| Formula | Symmetry | Method | Result | experiment |
|---|---|---|---|---|
| YbAgGe | No. 189 | r²SCAN | crystal density 9.49 g/cm3; energy relative to competing phases -18 meV atom⁻¹; cohesive energy of the solid 3.49 eV atom⁻¹; DOS at E_F 1.73 per eV per atom | density = 9.801 g/cm³ (ZrNiAl type, 298 K, from lattice constants) |
| Lu6WO12 | No. 148 | r2SCAN+rVV10 | crystal density 9.77 g/cm3; energy relative to competing phases -11 meV atom⁻¹; cohesive energy of the solid 7.30 eV atom⁻¹ | - |
| Rb2TiSi3O9 | No. 176 | r²SCAN | crystal density 3.60 g/cm3; energy relative to competing phases -36 meV atom⁻¹; cohesive energy of the solid 6.02 eV atom⁻¹ | - |
| In5Bi2Te | No. 140 | r2SCAN+rVV10 | crystal density 8.15 g/cm3; energy relative to competing phases 79 meV atom⁻¹; cohesive energy of the solid 2.65 eV atom⁻¹; DOS at E_F 0.48 per eV per atom | - |
| rock-salt barium selenide | - | r2SCAN+rVV10 | crystal density 4.98 g/cm3; energy relative to competing phases -340 meV atom⁻¹; cohesive energy of the solid 4.86 eV atom⁻¹ | density = 5.02 g/cm³ (cubic, 298 K), cohesive energy = 186 kcal/mol, or 4.03 eV per atom (six-coordinate structure) |
| In2SeS2 | No. 109 | r2SCAN+rVV10 | crystal density 4.10 g/cm3; energy relative to competing phases 70 meV atom⁻¹; cohesive energy of the solid 3.50 eV atom⁻¹ | - |
| Na2ZnRhO4 | No. 10 | r²SCAN | crystal density 5.40 g/cm3; energy relative to competing phases 16 meV atom⁻¹; cohesive energy of the solid 4.00 eV atom⁻¹ | - |
| NdAsO4 (neodymium arsenate) | No. 88 | r²SCAN | crystal density 6.16 g/cm3; energy relative to competing phases -187 meV atom⁻¹ | - |
| monoclinic Y2MoO6 | - | r²SCAN | crystal density 5.35 g/cm3; energy relative to competing phases -42 meV atom⁻¹; cohesive energy of the solid 6.64 eV atom⁻¹ | - |
| Dy3SbO3 | C2/m | r2SCAN+rVV10 | crystal density 8.54 g/cm3; energy relative to competing phases 26 meV atom⁻¹ | - |
| pyrochlore Tm2Mn2O7 | - | r²SCAN | crystal density 7.91 g/cm3; energy relative to competing phases -63 meV atom⁻¹ | - |
| YAl | Cmcm | r²SCAN | crystal density 3.76 g/cm3; energy relative to competing phases 9 meV atom⁻¹; cohesive energy of the solid 4.33 eV atom⁻¹; DOS at E_F 0.64 per eV per atom | density = 3.921 g/cm³ (X-ray density) |